Simulation summary

- rhombohedral Ga4CuCo2Ir (R-3m, no. 166): DFT (r2SCAN) volume 12.5 Å³/atom